DFT results

r2SCAN-D4//ωB97X-D3(BJ) run on gas-phase dissociative ionization e⁻ + MoCl2(PMe3) → MoCl2 + PMe3⁺ + 2 e⁻ (remark: not checked against measurements) finished: thermochemical threshold E_th(0 K) = 9.31 eV
scalar-relativistic MP2 run on an isolated pair of neutral C and Sr atoms, lowest electronic state found, classical scattering by the repulsive part of the potential, by centre-of-mass energy (remark: not checked against measurements) finished: diffusion cross section at 100 eV = 2.53 Å², diffusion cross section at 300 eV = 1.45 Å², diffusion cross section at 1000 eV = 0.655 Å², diffusion cross section at 3000 eV = 0.280 Å²
r2SCAN+rVV10 run on aminated monoclinic HfO2(001), with 3.8 bridging NH2 and 3.8 bridging OH per nm², etch step *Hf + *OH + HF(g) + H2O(g) → *Hf-F + H2O(g) + H2O(g) (HF turning OH into H2O, with H2O as the proton's relay), 1.06 nm² cell (remark: not checked against measurements; other bonds change too; the surface is metastable, as it has a lower form) finished: net reaction energy including product desorption, relative to the separated reactants = -0.32 eV, reaction energy from the separated reactants to the adsorbed products, before desorption = -1.98 eV, E_des of both gaseous products = 1.67 eV
LAK on r2SCAN geometries run on amorphous oxide with a metal composition of In:Ga:Zn = 1:4:1, O atom (bonded to 1 In, 2 Ga and 1 Zn at 2.00 to 2.25 Å), pristine structure from quench run 2 (remark: such values missed their lab check; a learned potential made the glass) finished: ¹⁷O quadrupolar coupling constant C_Q = -3.98 MHz
transition-state theory with Eckart tunneling on PBE0-D3(BJ)//ωB97X-D3(BJ) run on the gas-phase silylation InCp + SiH4 → In(SiH3) + CpH (remark: not checked against measurements) finished: log10 k_HPL at 100 °C (k in cm³/molecule/s) = -35.6, log10 k_HPL at 200 °C (k in cm³/molecule/s) = -30.7, log10 k_HPL at 300 °C (k in cm³/molecule/s) = -27.4, log10 k_HPL at 400 °C (k in cm³/molecule/s) = -25.0
r2SCAN+rVV10 run on m-Hf0.5Zr0.5O2 (-111) slab in vacuum (P21/c, 5 cation layers), alternating Hf/Zr layers, coverage of 1 H2O per 44 Å² surface cell on each side (remark: the same calculation in HSE06 missed its lab check; sensitive to the arrangement of H; the k-mesh can miss a band edge) finished: ionization energy from the bulk VBM at the surface with the higher vacuum level = 7.02 eV, IP (bulk VBM, lower-vacuum-level side) = 6.45 eV
PBE0-D3(BJ)//ωB97X-D3(BJ) run on gas-phase dissociative ionization e⁻ + GaMe2(NMe2) → GaMe2 + NMe2⁺ + 2 e⁻ (remark: not checked against measurements; a ground state's spin is unsure; the ion is taken intact, though it has a lower isomer) finished: thermochemical threshold E_th(0 K) = 11.95 eV
ωB97M-V/C-PCM//B3LYP-D4 run on Ge–H oxidation reaction of GeH(GeH3)2-H (a model cluster for germanium) with the HO2⁻ ion in aqueous solution, one-step oxidation pathway at c_etchant = 1 M, model with 3 additional explicit H₂O (remark: this method missed its lab check; B3LYP-D4 and ωB97M-V disagree, so the saddle may be misplaced; probably too high, as this functional overestimates saddles with a long O-O bond; ωB97M-V's barriers for Ge and SiGe are far above those from measured etch rates) finished: overall free-energy barrier ΔG‡ (25 °C, largest climb from the reactants or any earlier minimum) = 142.2 kJ mol⁻¹, log10(k_Eyring/s⁻¹) per bond at 25 °C with 1 mol/L etchant = -12.1
harmonic transition-state theory on rev-vdW-DF2 run on reaction NiCp(NO)* + O* → Ni(cyclo[CCHCHCHCH])(NO)* + OH* on Ni(111) (remark: this method missed its lab check on barriers; a ligand is bound by another atom than usual) finished: log10 of the reverse rate coefficient in s⁻¹ per surface site at 300 °C, for unit coverages of the reacting species = 0.2
harmonic transition-state theory on rev-vdW-DF2 run on HfNI_ad → HfN_ad + I_ad on the (100) facet of HfN terminated by both Hf and N (remark: this method missed its lab check on barriers; the program warned about an electronic state; the saddle has no imaginary mode on a rigid slab; the saddle is mainly another motion than the bond's breaking) finished: log10 k_f(200 °C) in s⁻¹ = 7.4, log10 k_f(300 °C) in s⁻¹ = 8.3, log10 k_f(400 °C) in s⁻¹ = 8.9, log10 of the reverse rate coefficient in s⁻¹ per surface site at 300 °C, for unit coverages of the reacting species = 11.0
r2SCAN+rVV10 run on supported Au cluster of 3 atoms on α-SiO2(101) (cristobalite) with 4.9 single SiOH/nm², lowest-energy isomer identified, without surface reaction (remark: this method missed its lab check; may include a change of the surface itself) finished: energy to remove one atom from the cluster as an isolated adatom = 1.11 eV
PBE0-D3(BJ)/SMD//B3LYP-D4 run on the aqueous cleavage of the Ga-O bond of GaF2(H2O)-OGa(OH)2(H2O) (a cluster model of Ga2O3) by H2O2 (keeping its O-O bond), 3 further explicit waters, etchant at 1 mol/L, a path on which the metal first binds the new group (remark: this method missed its lab check; the change with temperature is unreliable; the metal has fewer neighbors than in many solids, so may react far more easily than its film; the metal may hold too few waters; ωB97M-V's barriers on metals are below measured ones; forms with a further bridge, which can be much lower, were left out) finished: log10(k_Eyring/s⁻¹) per bond at 80 °C with 1 mol/L etchant = 5.2
RPBE run on C at the Mo/TiN coincidence phase boundary, (110) plane of Mo against the N-terminated (111) plane of TiN, solute coverage 1 atom per 0.98 nm², 14:13 coincidence cell, 0.8° rotation, TiN strained 0.2% and -2.7% (remark: the same calculation in r2SCAN missed its lab check; an idealized interface, with no sites tried inside the TiN; the fracture surfaces are metastable) finished: Rice-Wang ΔW_sep per solute, solute retained on the cleaved TiN surface (< 0 embrittling) = 0.35 eV
LC-ωPBE-D3(BJ)/SMD//B3LYP-D4 run on aqueous oxidation of the Si-H bond of Si(OSiH3)3-H (a cluster model of silicon's native oxide) by peracetic acid with HF, 3 extra waters included explicitly, relative to the preassociated etchant at 1 M, multistep oxidation path (remark: this method missed its lab check) finished: overall free-energy barrier ΔG‡ (25 °C, largest climb from the reactants or any earlier minimum) = 127.1 kJ mol⁻¹, log10 of the Eyring rate constant per bond (s⁻¹) at 25 °C and 1 M preassociated etchant = -9.5
rev-vdW-DF2 with HSE06 band edges run on monoclinic BiSbTe3 (No. 10), Ta_Bi defect, ordered compound, μ_i set to the pure elements (remark: an unsure finite-size correction; not checked against measurements) finished: defect formation energy with E_F halfway between the VBM and CBM = 0.69 eV, thermodynamically stable charge state at E_F = E_VBM + E_g/2 = 2 e
LDA + Landauer transport run on Ni at the Σ11 (113)[1-10] STGB in fcc Rh, occupying Rh lattice sites, 1.19 solutes per nm² (remark: the same calculation in r2SCAN missed its lab check on pure metals' clean boundaries; what a magnetic solute adds depends strongly on the functional; the functionals differ on the solute's moment; may not be converged; its magnetic state is unsure) finished: spin-up RA product = 0.433 fΩ m², spin-down channel area-specific resistance = 0.433 fΩ m²